Computed values

AlN(10-10), with one F on each top Al and one H on each top N, etch step *AlF + *NH + HF(g) + HF(g) → *AlF-F + *NH-H + HF(g) (HF splitting its H-F bond over AlF and NH, with a second HF as the proton's relay), 0.93 nm² cell / r²SCAN+rVV10 / Al-F distance at the transition state (a bond that the reaction forms): 1.82 Å / F-H distance at the transition state (a bond that the reaction forms): 1.13 Å / N-H distance at the transition state (a bond that the reaction forms): 1.33 Å / F-H distance at the transition state (a bond that the reaction breaks, shorter of two): 1.16 Å / F-H distance at the transition state (a bond that the reaction breaks, longer of two): 1.18 Å / lower bound for the imaginary wavenumber at the transition state: 937 cm⁻¹